According to r2SCAN+rVV10, Na2SrCoO4 (space group I-4) has an electron band mass of 1.94 m_e. At the r2SCAN level, Al4B2N2As3P (space group P1) shows an electron band mass of 0.38 m_e. According to LDA, Na4H4ClF7 (space group Cm, #8) has an electron band mass of 0.55 m_e. At the rVV10 level, ordered CdI1.5Br0.5 (space group Pm, #6) (remark: doubtful: it relaxed to a cell whose proportions differ from the given one's by over 8%) shows an electron band mass of 0.22 m_e. At the r2SCAN+D3(BJ) level, a nanosheet of ordered Hf0.75Ti0.25SSe (space group Cm, #8) (1-layer slab) shows an electron band mass of 0.51 m_e. At the PBEsol level, Fr2NaAgS2 (space group C2/m, #12) shows an electron band mass of 0.38 m_e. According to r2SCAN, SrYAgSSe2 (space group Cmcm, #63) has an electron band mass of 0.63 m_e. At the PBEsol level, AlYO3 (space group C2/m, #12) shows an electron band mass of 0.43 m_e. According to HISS+SOC, a nanosheet of Sr2ZnO2I2 (space group I4/mmm, #139) (1-layer slab) has an electron band mass of 0.45 m_e. At the r2SCAN level, chalcopyrite BeCN2 shows an electron band mass of 0.39 m_e. At the TM level, SrCO3 (space group Ama2, #40) shows an electron band mass of 0.67 m_e. At the PBEsol level, KIrS2 (space group R3m, #160) shows an electron band mass of 0.42 m_e. According to BEEF-vdW, YGaI2Cl2 (space group P-1) (remark: doubtful) has an electron band mass of 1.40 m_e. According to LDA, ordered Sr0.5Ca0.5Y2O4 (space group Amm2, #38) has an electron band mass of 0.74 m_e. According to PBEsol, Bi5As3Se12 (space group Pm, #6) (remark: doubtful: it relaxed to a cell whose proportions differ from the given one's by over 8%) has an electron band mass of 0.26 m_e. According to MVS, Lu2Cu2SrPbSe6 (space group Amm2, #38) has an electron band mass of 0.59 m_e. According to HSE06, Tl4NiPtBr8 (space group I4/mmm, #139) has an electron band mass of 0.81 m_e. According to r2SCAN, FrLi2AgS2 (space group C2/m) has an electron band mass of 0.46 m_e. According to HSE06, Mg3HfTi2N6 (space group C2/m, #12) (remark: doubtful) has an electron band mass of 0.41 m_e. According to MS1, RbSnInCl6 (space group P312, #149) has an electron band mass of 1.23 m_e. According to HSE06+D3(BJ), CuAsO2 (space group P-1, #2) has an electron band mass of 0.91 m_e. At the PBEsol level, RbKScSbTe4 (space group P2/m, #10) shows an electron band mass of 0.20 m_e. According to MS-PBEl, Cs2CuAs (space group Cmcm, #63) (remark: doubtful) has an electron band mass of 0.30 m_e. At the r2SCAN level, K2LiGaP2 (space group Ibam, #72) (remark: doubtful) shows an electron band mass of 0.68 m_e.